Calculated properties

Q: What does PBEsol ΔSCF on r2SCAN+rVV10 geometries give for a C atom (in C6H16HfN2; bonded to 3 H and N; C-N 1.47 Å) of the adsorbed product of the step O-H* + O-Hf(NEtMe)3* → (O)2Hf(NEtMe)2* + HNEtMe (earlier: Hf(NEtMe)4 binds at O-H and loses NEtMe as HNEtMe) on hydroxylated monoclinic HfO2(-111), with 2.3 terminal OH and 2.3 bridging OH per nm² (coverage 0.76 per nm²) (remark: not checked against measurements; the product may have lower forms)?
A: The core-level C 1s binding-energy shift (relative to C bonded to 3 H and N in gaseous Hf(NEtMe)4) is -0.97 eV.

Task: estimate the r2SCAN ΔSCF on r2SCAN+rVV10 geometries result for a C atom (in a molecule with no bond to the surface; bonded to 2 H and 2 C; one of 2 alike) of intact adsorbed BuOH on amorphous SiO2 surface at a coverage of 4.1 OH per nm² (adsorbate coverage of 0.69 per nm²) (remark: not checked against measurements; one small patch, and a learned potential made the glass; the surface is metastable, as it has a lower form).
Answer: core-level C 1s binding-energy shift (relative to C bonded to 2 H and 2 C in gaseous BuOH, 1.52 and 1.52 Å from its heavy neighbours) -0.69 eV, initial-state part of the C 1s shift (relative to C bonded to 2 H and 2 C in gaseous BuOH, 1.52 and 1.52 Å from its heavy neighbours) 0.14 eV and final-state (screening) part of the C 1s shift (relative to C bonded to 2 H and 2 C in gaseous BuOH, 1.52 and 1.52 Å from its heavy neighbours) -0.83 eV

Task: estimate the PBEsol ΔSCF on r2SCAN+rVV10 geometries result for a C atom (bonded to 2 H, C and Ga; one of 3 alike) of intact adsorbed GaEt3 on amorphous Al2O3 with 7.2 OH per nm² (coverage 0.90 per nm²) (remark: not checked against measurements; one small patch, and a learned potential made the glass; the surface is metastable, as it has a lower form).
Answer: core-level C 1s binding-energy shift (relative to C bonded to 2 H, C and Ga in gaseous GaEt3) -1.19 eV

Q: What does r2SCAN ΔSCF on r2SCAN+rVV10 geometries give for a C atom (bonded to 2 H, C and Ga; C-C 1.52 Å, C-Ga 2.04 Å) of intact adsorbed GaEt3 on bare Si(100) slab with p(2×2) dimer buckling (adsorbate coverage of 0.85 per nm²) (remark: not checked against measurements; at best metastable, as a reacted form is lower)?
A: The core-level C 1s binding-energy shift (relative to C bonded to 2 H, C and Ga in gaseous GaEt3) is -1.37 eV, the initial-state part of the C 1s shift (relative to C bonded to 2 H, C and Ga in gaseous GaEt3) is 0.92 eV and the final-state (screening) part of the C 1s shift (relative to C bonded to 2 H, C and Ga in gaseous GaEt3) is -2.29 eV.

Task: estimate the RPBE ΔSCF on r2SCAN+rVV10 geometries result for a C atom (bonded to 3 C and Ru; one of 2 alike) of intact adsorbed tricarbonyl(2,3-dimethylbutadiene)ruthenium on bare Mo(110) surface (adsorbate coverage of 0.89 per nm²) (remark: not checked against measurements; at best metastable, as a reacted form is lower; a charge-transfer final state, so the main line may lie higher).
Answer: core-level C 1s binding-energy shift (relative to C bonded to 3 C and Ru in gaseous Ru(dmbd)(CO)3, after adding the adsorbate-free surface's work function) -1.53 eV

Q: What does PBEsol ΔSCF on r2SCAN+rVV10 geometries give for a C atom (in C3H9Si; bonded to 3 H and Si) of the adsorbed product of the step SiMe3(NMe2) → SiMe3* + NMe2* on bare W(110) surface (adsorbate coverage of 0.88 per nm²) (remark: not checked against measurements; the product may have lower forms)?
A: The core-level C 1s binding-energy shift (relative to C bonded to 3 H and Si in gaseous SiMe3(NMe2), after adding the adsorbate-free surface's work function) is -0.94 eV.

Task: estimate the HSE06 ΔSCF on r2SCAN+rVV10 geometries result for a C atom (bonded to 3 H and C; C-C 1.53 Å; one of 3 alike) of intact adsorbed SiH3(NiPr2) on bare amorphous InGaZnO4 (coverage 0.86 per nm²) (remark: not checked against measurements; one small patch, and a learned potential made the glass; partly dissociated, with a bond stretched by over 18%; at best metastable, as a reacted form is lower; a bond of the surface opens).
Answer: core-level C 1s binding-energy shift (relative to C bonded to 3 H and C in gaseous SiH3(NiPr2)) 0.78 eV

Task: estimate the HSE06 ΔSCF on r2SCAN+rVV10 geometries result for a C atom (in C8H25HfN4; bonded to 3 H and N; C-N 1.48 Å; one of 2 alike) of reacted Hf(NMe2)4 (turned into C8H25HfN4 (with H from the slab, on O)) on (0001) face of beta-Si3N4 bearing 6.0 OH and 6.0 NH species per square nanometre (adsorbate coverage of 0.67 per nm²) (remark: not checked against measurements; the surface is metastable, as it has a lower form; other products may be lower).
Answer: core-level C 1s binding-energy shift (relative to C bonded to 3 H and N in gaseous Hf(NMe2)4) 0.60 eV